First-principles data

compound	symmetry	case	functional	remark	result
Pd₅Pb₃	No. 15	crystal structure from r²SCAN, lattice constants ordered c < b < a	r2SCAN + Boltzmann transport with a constant mean free path	not checked against measurements	orbital MR (B ⊥ I, Bλ = 100 T nm, three-axis average) 6.5 %; orbital MR (B ⊥ I, Bλ = 1000 T nm, three-axis average) 140 %; longitudinal Lorentz-force magnetoresistance Δρ/ρ0 (three-axis mean, B × mean free path = 100 T nm) 3.8 %; longitudinal Lorentz-force magnetoresistance Δρ/ρ0 (three-axis mean, B × mean free path = 1000 T nm) 51 %
2L WSe₂ (R-type, AbA BcB → AbA CaC sliding)	-	ε_biaxial = -2%, registry given bottom first, anions in caps	r2SCAN+rVV10	not checked against measurements	shear domain wall energy (Frenkel-Kontorova model) 0.937 eV/nm; tensile domain-wall energy per unit length in the FK model 1.470 eV/nm; tensile soliton width (Frenkel-Kontorova model) 7.58 nm
the gas-phase ion-pair formation e⁻ + InCl(NH2)2 → In(NH2)2⁺ + Cl⁻ + e⁻	-	-	ωB97M-V//ωB97X-D3(BJ)	not checked against measurements	reaction threshold energy from thermochemistry at 0 K 7.14 eV
zinc blende GaN with Mg on 12.5% of the cation sites and Ti on 12.5% of the cation sites	-	stress-free, one quasi-random Ga36Mg6Ti6N48 cell	PBEsol	not checked against measurements	ΔE vs. wurtzite (B4) 0.7 meV per formula unit
scission of SiHCl₂* into SiCl₂* and H* on the (011) face of PtSi terminated by Si (axes b < a < c)	-	-	rev-vdW-DF2	this method missed its lab check	activation barrier relative to the adsorbed reactant 0.51 eV
SiOCH(CH2N(CH3)2)(CH3) adsorbed on Si-terminated NiSi2(111)	-	-	r2SCAN+rVV10//rev-vdW-DF2	the same calculation in rev-vdW-DF2 missed its lab check	formation energy against CH₄(g), NH₃(g), H₂O(g), SiH₄(g) and H₂(g) 3.62 eV
amorphous Al₂O₃ surface bearing 7.2 OH groups per nm²	-	reaction C4H10O3P* + H2 → BuPO3H2 + H* at a full inhibitor layer of butylphosphonic acid (bound by BuPO3H2 + OH* → PC4H10O3* + H2O; 5.4 per nm²), 1.11 nm² supercell	r2SCAN+rVV10	this method missed its lab check on layers' densities and losses; one patch of a glass that a learned potential made; the reference surface relaxed to a lower form; the slab has a lower form	final-state energy with products adsorbed, relative to reactants at infinite separation 1.65 eV
amorphous 1:3:6 indium-gallium-zinc oxide	-	O atom (bonded to 1 In, 1 Ga and 2 Zn; 2.72 Å from the defect) at interstitial H (charge +1; as a hydroxyl; nearest metals Zn at 2.4 Å, Ga at 2.4 Å, Ga at 2.5 Å, Ga at 2.5 Å and Zn at 2.6 Å)	HSE06 on r2SCAN geometries	such values missed their lab check; a learned potential made the glass; includes a lasting rearrangement of the glass	¹⁷O quadrupolar coupling constant C_Q 2.33 MHz
polar Pca2_1 Hf₀.₅Zr₀.₅O₂(111) slab between the (0001) faces of two ruthenium electrodes shorted together	-	6 cation planes thick, ordered alloy, hcp Ru strained to fit the film, abrupt single-domain model, polarization counted from cubic fluorite, with 1/2 N added for each outermost cation at its top interface, polarized toward the top interface, at the interface that the polarization points away from	r2SCAN+rVV10	not checked against measurements	interface distance d from the film's terminal cations to the electrode's first atomic layer 2.89 angstrom; rumpling of the electrode's first atomic plane 0.15 angstrom; electrode Bader charge (half nearest the interface) 1.41 e/nm²; average net charge on the film's outermost oxygen atoms from Bader analysis -1.24 e; maximum protrusion of film oxygen beyond the film's outermost cations 0.98 angstrom
c-boron nitride	-	vacancy–carbon complex (V_B–C_N), ground-state structure at each charge state q	HSE06	it may have changed its form; not checked against measurements	formation energy relative to the unstrained crystal at -2% biaxial strain in the (001) plane, most stable orientation, defect charge -1, Fermi energy at the valence band edge -89 meV
monoclinic hafnium(IV) oxide	-	vanadium-for-hafnium substitution, spin-polarized, total moment 1 μB at charge state +2 and 0 μB at charge state +1	HISS	the same atoms are lower as another defect; the host also self-traps holes; such barriers missed their lab check, and real ones can be far lower	ΔEb for hole capture, q = +1 (classical, from potential energy curves along the configuration coordinate) 0.06 eV; Marcus barrier for valence-band hole capture by the +1 charge state 0.06 eV
the gas-phase reaction Ti(N(CH3)2)4 → TiH(N(CH3)2)3 + CH3NCH2	-	-	PBE0-D3(BJ)	the same calculation in ωB97M-V missed its lab check on main-group barriers	transition-state enthalpy relative to reactants at 298 K, one step 205.6 kJ/mol; entropy change on activation at 298 K and 1 bar, one step -11 J/(mol K)
Nb₅GaSn₂	No. 140	r²SCAN geometry	r2SCAN + spin-orbit coupling	-	product of bulk resistivity and electron mean free path for current along a, with constant mean free path 30.0 ×10⁻¹⁶ Ω m²; product of bulk resistivity and electron mean free path for current along c, with constant mean free path 16.4 ×10⁻¹⁶ Ω m²; ρ0λ from the directionally averaged conductivity in the constant-mean-free-path approximation 23.5 ×10⁻¹⁶ Ω m²
diamond cubic elemental silicon	No. 227	boron in an interstitial position (Bᵢ), spin-polarized, total moment 1 μB at charge state 0 and 0 μB at charge state -1	HSE06 + one-dimensional multiphonon theory	one charge is never the lowest (negative U); from an extrapolated curve; such values missed their lab check badly, and real capture can be far faster	direct non-radiative multiphonon capture cross-section for electrons at 300 K, defect initially in charge state 0 1.7e-14 cm²; direct non-radiative multiphonon capture cross-section for electrons at 150 K, defect initially in charge state 0 2.1e-14 cm²; direct non-radiative multiphonon capture cross-section for electrons at 450 K, defect initially in charge state 0 1.4e-14 cm²; nonradiative electron capture coefficient at 300 K, direct multiphonon emission, for a center initially in charge state 0 3.5e-07 cm³/s; activation energy of the electron capture cross-section near 300 K, charge state 0 -0.01 eV
gas-phase reaction WMe6 + H2O → WMe5(OH) + CH4	-	-	PBE0-D3(BJ)	not checked against measurements; the barrier from the reactants' complex may be much higher	single-step enthalpy barrier at 298 K from separated reactants 40.3 kJ/mol; ΔS^‡ of the elementary step at 298 K and 1 bar, vs. separated reactants -169 J/(mol K)
SrCu2Ga	R-3m	-	PBEsol + Boltzmann transport	the same calculation in r2SCAN missed its lab check	phonon-limited electrical resistivity along a at 673 K 22.0 μΩ-cm; phonon-limited electrical resistivity along c at 673 K 141 μΩ-cm; phonon-limited electrical resistivity at 673 K, averaged over directions 30.6 μΩ-cm
4H-SiC	P63mc	I on C's site, on the 2b site with 4 Si neighbours at a mean 1.88 Å	HSE06	-	zero-phonon line energy E_ZPL for capture of a hole by the defect with charge +2 1.75 eV; dFC (hole capture, initial charge state +2) 0.44 eV; average phonon energy for hole capture in charge state +2 73 meV; lower bound to the Huang-Rhys S factor for hole capture at a centre in charge state +2 6.0; classical barrier ΔEb for non-radiative hole capture in the +2 charge state 0.99 eV; peak emission energy Eem for hole capture at charge +2 (if radiative) 1.32 eV
gas-phase reaction MoOF4 + HOSiH2OSiH2OH → Mo(OSiH2OSiH2OH)(OH)F4	-	second reactant: a molecular model of a pair of neighbouring silanols; surface modeled: silica	ωB97X-D3(BJ)	-	q(Mo) (Hirshfeld, product) 1.09 e
amorphous 2:1:1 indium-gallium-zinc oxide	-	Ga atom (neighbours O at 1.84, 1.88, 1.93 and 1.95 Å; nearest metal In at 2.97 Å; 1.8 Å from the defect) at an O vacancy (charge +1; the missing O was bonded to 1 In, 2 Ga and 1 Zn; nearest metals Ga at 1.8 Å, Ga at 1.9 Å, In at 2.2 Å, Zn at 2.2 Å and In at 3.7 Å)	r2SCAN	not checked against measurements; a learned potential made the glass; this method's Ga and In couplings were 30 to 70% too small in two measured radicals; the isotropic part lacks core polarization; this form is never the stable one in HSE06	Ga-69 isotropic HFCC 322 MHz; smallest-magnitude principal value of the ⁶⁹Ga hyperfine tensor 299 MHz; principal ⁶⁹Ga hyperfine coupling constant of intermediate magnitude 303 MHz; gallium-69 principal hyperfine parameter A of largest magnitude 363 MHz
Al-substituted polar orthorhombic HfO₂ with Al on 12.5% of cation sites and 3.12% of the O sites vacant to compensate it	-	cell and ions relaxed to zero stress, single Hf₂₈Al₄O₆₂ SQS cell	r2SCAN	a more distorted form of the stress-free polar phase is lower	one third of the trace of the static dielectric tensor at fixed strain 24.0; static dielectric constant along the long a axis at fixed strain 19.0; static dielectric constant along b at fixed strain 24.3; clamped static relative permittivity along the polar axis c 28.8
In-Zn-O in the amorphous phase (In:Zn at. ratio 1:1)	-	O atom (bonded to 3 In and 1 Zn; 2.96 Å from the defect) at an O vacancy holding one H (charge -1; as H on metal; the missing O was bonded to 2 In and 1 Zn; nearest metals In at 1.9 Å, Zn at 2.1 Å, In at 2.2 Å, In at 3.2 Å and Zn at 3.6 Å)	LAK on r2SCAN geometries	such values missed their lab check; a learned potential made the glass; the structure isn't a minimum in HSE06; it may ionize in a larger cell; metals trap two of the electrons, and in HSE06 such forms are almost never as stable as charge +1	¹⁷O quadrupolar coupling constant C_Q 1.81 MHz
F⁺ fragment ion production via e⁻ + PO₂F → PO₂ + F⁺ + 2e⁻ in the gas phase	-	-	B2GP-PLYP-D3(BJ)//ωB97X-D3(BJ)	not checked against measurements	reaction threshold energy from thermochemistry at 0 K 22.41 eV
acac adlayer on Al/Sc-terminated Al₃Sc(111)	-	1.16 nm² cell, acac: acetylacetonate	r2SCAN+rVV10//rev-vdW-DF2	not checked against measurements; the surface itself rearranges; may be too high, as it was run without spin	mean formation energy per adsorbate at 3.4 per nm², referenced to CH₄(g), H₂O(g) and H₂(g) 3.97 eV
Ga-Zn-O in the amorphous phase (Ga:Zn at. ratio 1:1)	-	Ga atom (neighbours O at 1.82, 1.88 and 1.89 Å; nearest metal Zn at 3.16 Å; 1.81 Å from the defect) with the most spin in its sphere at an O vacancy (charge +1; the missing O was bonded to 2 Ga and 1 Zn; nearest metals Ga at 1.8 Å, Zn at 2.1 Å, Ga at 2.6 Å, Zn at 3.2 Å and Ga at 3.5 Å)	LAK on r2SCAN geometries	a learned potential made the glass; this form is never the stable one in HSE06	s-orbital spin population in the atom's PAW sphere 0.119 electrons; p spin population ρp inside the atom's PAW sphere 0.112 electrons; d spin density integrated over the atom's PAW sphere 0.003 electrons
wz-GaN with a cation-site Sc concentration of 16.7%	-	cell and ions relaxed to zero stress, one Ga₄₀Sc₈N₄₈ SQS cell, single ferroelectric domain	LDA	not checked against measurements	piezoelectric coefficient e33 1.24 C/m2; piezoelectric coefficient e31 -0.52 C/m2; piezoelectric coefficient e15 -0.31 C/m2; e31,f piezoelectric coefficient of a substrate-clamped film -1.00 C/m2
amorphous 3:2:1 indium-gallium-zinc oxide	-	O atom (bonded to 2 In, 1 Ga and 1 Zn at 2.02 to 2.18 Å), non-defective cell, melt-quench realization 2	r2SCAN with semicore states	such values missed their lab check; a learned potential made the glass	¹⁷O quadrupolar coupling constant C_Q -2.96 MHz
β-Si₃N₄ (0001) with surface densities of 6.0 nm⁻² for NH₂ and 6.0 nm⁻² for NH	-	surface N atom (bonded to 2 H and Si, and to Zr of the adsorbate; donating an H bond to N; 0.1 Å above the adsorbate-free surface's top heavy atom; one of 3 alike) beside the adsorbed product of the step N-ZrCl3* + NH3 → N-ZrCl2(NH2)* + HCl (earlier: ZrCl4 binds at N-H and loses Cl as HCl), coverage = 0.67/nm2	r2SCAN+rVV10	the product may have lower forms	bond distance R(N–H) 1.01 angstrom; bond distance R(N–Si) 1.74 angstrom; N–Zr bond length to the adsorbate 2.46 angstrom; H···N distance of the donated hydrogen bond 2.29 angstrom
MoO* dissociation into Mo* and O* on the Si-terminated (101̄1) surface of hexagonal MoSi₂	-	-	harmonic transition-state theory on rev-vdW-DF2	this method missed its lab check on barriers; the saddle has no imaginary mode on a rigid slab; the barrier may be far too high, as the path may not begin at the reactant's lowest pose	lg(k_fwd/s⁻¹) at 200 °C 2.9; lg(k_fwd/s⁻¹) at 300 °C 4.6; lg(k_fwd/s⁻¹) at 400 °C 5.8; log10 of the site-normalized backward rate constant in s⁻¹ at unit coverages, 300 °C 8.3
the reaction HCOOH* → HCOO* + H* on Mo(110) precovered with 2.3 (Cp) per nm²	-	1.75 nm² cell	rev-vdW-DF2	not checked against measurements	reaction energy relative to isolated adsorbed species, without coadsorbate interactions -1.31 eV
pair of neutral Cd and Au atoms in vacuum	-	lowest state found, E(AB) − E(A) − E(B)	scalar-relativistic ωB97M-V	not checked against measurements	interatomic potential at 0.4 Å 8353.4 eV; interatomic potential at 0.45 Å 5816.2 eV; interatomic potential at 0.5 Å 4180.7 eV; interatomic potential at 0.6 Å 2317.6 eV; interatomic potential at 0.7 Å 1335.3 eV; interatomic potential at 0.8 Å 788.7 eV
titanium disilicide	No. 70	bromine in an interstitial position (Brᵢ), Br on the Si site with the host atom pushed off it, p(Br₂) = 1 bar, assuming no compound formation	RPBE on rescaled r2SCAN geometries	not checked against measurements	log10 of the bromine solubility (atoms per host atom) at 100 °C -63.7; log10 of the bromine solubility (atoms per host atom) at 400 °C -37.5; log10 of the bromine solubility (atoms per host atom) at 800 °C -25.3
AlN, layered hexagonal, buckling suppressed by constraint, cation-site dopants Mg (8.33%) and Si (8.33%)	-	cell and ions relaxed to zero stress, single Al₄₀Mg₄Si₄N₄₈ SQS cell	r2SCAN+rVV10	-	mean Bader charge on Al atoms 2.53 e; mean Bader charge on Mg atoms 1.71 e; mean Bader charge on Si atoms 3.16 e; mean Bader charge on N atoms -2.51 e